SbO(PO<sub>4</sub>) (C2/c), for T = 600 K by r2SCAN => lattice thermal conductivity (a) 2.7 W/(m K), lattice thermal conductivity (b) 2.4 W/(m K), lattice thermal conductivity (c) 3.6 W/(m K)
MnRhAs (P-62m) by PBEsol => phonon-limited resistivity at 300 K 160.0 μΩ cm
NaLi2AsO4 (Pmn21), holes by r²SCAN+SOC (remark: The holes are so heavy that they may hop rather than move in bands, which the calculation assumes) => highest power factor over relaxation time (300 K) 11 ×10¹⁰ W/(m K² s), highest power factor over relaxation time (600 K) 15 ×10¹⁰ W/(m K² s), highest power factor over relaxation time (900 K) 15 ×10¹⁰ W/(m K² s)
BaMg2Ti2O7 (Imm2), holes by HSE06+SOC => highest power factor over relaxation time (300 K) 14 ×10¹⁰ W/(m K² s), highest power factor over relaxation time (600 K) 27 ×10¹⁰ W/(m K² s), highest power factor over relaxation time (900 K) 39 ×10¹⁰ W/(m K² s)
NaIO3 (Pnma), electrons by r²SCAN+SOC => highest power factor over relaxation time (300 K) 10 ×10¹⁰ W/(m K² s), highest power factor over relaxation time (600 K) 25 ×10¹⁰ W/(m K² s), highest power factor over relaxation time (900 K) 35 ×10¹⁰ W/(m K² s)
InTe (indium monotelluride) (R-3m), conduction-band electrons by r²SCAN+SOC (remark: The undoped crystal's own electrons and holes change the coefficient by 10 μV/K or more up to 10¹⁸ per cm³ at 600 K and up to 10¹⁹ at 900 K, and the second set's often at heavier doping and lower temperature too. Those values hang on the gap, and on giving electrons and holes the same relaxation time. r2SCAN usually makes a gap too narrow. HSE06 gives these bands a gap of 0.84 eV) => Seebeck coefficient at 600 K (doping 1e+18 per cm³) -502 μV/K, Seebeck coefficient at 600 K (doping 1e+19 per cm³) -327 μV/K, Seebeck coefficient at 600 K (doping 1e+20 per cm³) -149 μV/K, Seebeck coefficient at 600 K (doping 1e+21 per cm³) -41 μV/K
MgP2O6 (C2/c), at 300 K by r2SCAN => frequency below which heat is carried in 100 nm grains (50%) 96 cm-1, frequency below which heat is carried in 100 nm grains (90%) 334 cm-1
Sr<sub>4</sub>BiPO (I4mm) by r2SCAN => powder d 6.16 pm/V, largest d with pump and harmonic polarised alike 9.35 pm/V, Miller ratio 0.026 pm/V